Calculated properties

According to the Bethe-Salpeter equation for an X-ray absorption spectrum (on r²SCAN's bands), ClF (I4mm) has a cross-section at the first peak of the F K edge by the Bethe-Salpeter equation of 4.11 Mb.
According to r²SCAN+rVV10, Pt5Hf4GeS20 (C2/m) has a formation energy of -0.96 eV/atom.
According to DFT-r2SCAN, Lu6WO12 (P21/c) has a density of 9.67 g/cm³, an energy above competing phases of 43 meV/atom and a cohesive energy of 7.13 eV/atom.
According to DFT-r2SCAN, DyMgB4 (Cmmm) (remark: 4f levels left out) has a computed band gap of 0.00 eV.
At the DFT-PBEsol level, HgZnTe2 (I-42d) (temperature: 300) shows a lattice thermal conductivity along c at 300 K by the Boltzmann equation in PBEsol of 1.71 W/(m K).
According to DFT-PBEsol, ScMg7N2 (P-3m1) has a magnetic moment of 0.00 μB/atom.
At the r²SCAN+rVV10 level, Ba3Nb4O12 (Im-3m) shows a shear modulus of 117 GPa and a Young's modulus of 292 GPa.
At the DFT-r2SCAN level, CoPd2Cu (P-6m2) shows a volume of 13.3 Å³/atom.
At the r²SCAN+U level, Co3(C2O4)(SeO3)2 (C2/m) shows a shear modulus of 29 GPa and a Young's modulus of 76 GPa.
According to DFT-r2SCAN, ZnIn2SnN4 (Cmc21) has a volume of 14.5 Å³/atom.
At the DFT-r2SCAN level, La2O2(O2) (C2/m) shows a formation energy of -3.14 eV/atom.
According to DFT-r2SCAN, Ni2PdSn4 (R-3m) has a density of 8.69 g/cm³, an energy above competing phases of 2 meV/atom, a cohesive energy of 4.04 eV/atom and a states at Fermi level of 0.31 per eV per atom.